First-principles data

ωB97M(2) with measured sublimation enthalpies and rev-vdW-DF2's formation energy of the solid run on TiSi2(s) formation via TiI4(g) + 4 SiH2I2(g) → TiSi2(s) + 2 SiI2(g) + 8 HI(g) (remark: the same calculation in ωB97M-V missed its lab check) finished: reaction enthalpy ΔH at T = 298 K = 7.62 eV
ωB97M-V with measured sublimation enthalpies and rev-vdW-DF2's formation energy of the solid run on reaction IrH(PF3)4(g) + SiCl4(g) + 3/2 H2(g) → IrSi(s) + 4 PF3(g) + 4 HCl(g) (remark: this method missed its lab check) finished: reaction enthalpy ΔH at T = 298 K = 4.10 eV
ωB97M-V with measured sublimation enthalpies and rev-vdW-DF2's formation energy of the solid run on reaction 3 IrCp(CO)2(g) + 5 SiH4(g) → Ir3Si5(s) + 3 CpH(g) + 6 CO(g) + 17/2 H2(g) (remark: this method missed its lab check) finished: reaction enthalpy ΔH at T = 298 K = -3.44 eV
ωB97M(2) with measured sublimation enthalpies and rev-vdW-DF2's formation energy of the solid run on reaction Ru(acac)3(g) + SiH3CH3(g) → RuSi(s) + 2 CH2CCCCH2(g) + 6 CO(g) + 19/2 H2(g), acac: acetylacetonate (remark: the same calculation in ωB97M-V missed its lab check) finished: reaction enthalpy ΔH at T = 298 K = 13.35 eV
ωB97M(2) with measured sublimation enthalpies run on the reaction Ru(dmpd)2(g) + 4 chd(g) → Ru(s) + 4 cyclo[CH2CH2CH2CH2CHCH](g) + 7/3 C6H6(g), chd: 1,3-cyclohexadiene, dmpd: 2,4-dimethylpentadienyl (remark: the same calculation in ωB97M-V missed its lab check) finished: reaction enthalpy ΔH at T = 298 K = -3.96 eV
CCSD(T) with measured sublimation enthalpies and rev-vdW-DF2's formation energy of the solid run on reaction 2 Ni(CH2CHCH2)Cp(g) + SiCl4(g) + 4 H2(g) → Ni2Si(s) + 2 CpH(g) + 2 CH3CHCH2(g) + 4 HCl(g) finished: reaction enthalpy ΔH at T = 298 K = 0.25 eV
ωB97M-V with measured sublimation enthalpies and rev-vdW-DF2's formation energy of the solid run on reaction Ni(dmap)2(g) + 6 SiH2Cl2(g) → NiSi2(s) + 2 CH3N(CH3)CH2C(CH3)O(g) + 4 SiHCl3(g) + 5 H2(g), dmap: 1-dimethylamino-2-propoxide (remark: this method missed its lab check) finished: reaction enthalpy ΔH at T = 298 K = -0.85 eV
ωB97M-V with measured sublimation enthalpies and rev-vdW-DF2's formation energy of the solid run on reaction Ni(EtCp)2(g) + 3 Al(N(CH3)2)3(g) → NiAl3(s) + 2 cyclo[C(CHCH3)CHCHCHCH](g) + 9 CH3NCH2(g) + 11/2 H2(g) (remark: this method missed its lab check) finished: reaction enthalpy ΔH at T = 298 K = 12.69 eV
ωB97M-V with measured sublimation enthalpies run on the reaction Mo(CH2CHCHCH2)3(g) + 8 O3(g) → Mo(s) + 12 CO2(g) + 9 H2(g) (remark: this method missed its lab check) finished: reaction enthalpy ΔH at T = 298 K = -66.95 eV
ωB97M-V with measured sublimation enthalpies run on the reaction Co(acac)3(g) + 15/2 H2(g) → Co(s) + 6 CO(g) + 9 CH4(g), acac: acetylacetonate (remark: this method missed its lab check) finished: reaction enthalpy ΔH at T = 298 K = -2.14 eV
ωB97M(2) with measured sublimation enthalpies run on reaction Rh(C2H4)2Cp(g) + 20 O3(g) → Rh(s) + 9 CO2(g) + 9/2 H2(g) + 20 O2(g) + 2 H2O(g) (remark: the same calculation in ωB97M-V missed its lab check) finished: reaction enthalpy ΔH at T = 298 K = -80.10 eV
CCSD(T) with measured sublimation enthalpies run on reaction Ir(C2H4)2(acac)(g) + 3 (CH3)2NNH2(g) → Ir(s) + 3 CH3NCH2(g) + 2 C2H4(g) + 3 HCN(g) + 2 CO(g) + 13/2 H2(g), acac: acetylacetonate finished: reaction enthalpy ΔH at T = 298 K = 5.36 eV
ωB97M-V with measured sublimation enthalpies and rev-vdW-DF2's formation energy of the solid run on overall reaction Ta(CH3O)5(g) + 3 Al(CH3)3(g) = Al3Ta(s) + 5 CO(g) + 3 H2(g) + 9 CH4(g) (remark: this method missed its lab check) finished: reaction enthalpy ΔH at T = 298 K = 2.55 eV
ωB97M-V with measured sublimation enthalpies and rev-vdW-DF2's formation energy of the solid run on reaction Co(CH2CHCH2)(CO)3(g) + 2/3 Si3H8(g) → CoSi2(s) + CH3CHCH2(g) + 3 CO(g) + 13/6 H2(g) (remark: this method missed its lab check) finished: reaction enthalpy ΔH at T = 298 K = -2.36 eV
ωB97M-V with measured sublimation enthalpies and rev-vdW-DF2's formation energy of the solid run on reaction Co(acac)2(g) + Al(CH3)3(g) → CoAl(s) + 9/5 CH2CCHCCH(g) + 4 CO(g) + 79/10 H2(g), acac: acetylacetonate (remark: this method missed its lab check) finished: reaction enthalpy ΔH at T = 298 K = 11.36 eV
CCSD(T) with measured sublimation enthalpies run on the reaction Ni(CH2CHCH2)2(g) → Ni(s) + CH3CHCH2(g) + CH2CCH2(g) finished: reaction enthalpy ΔH at T = 298 K = 0.39 eV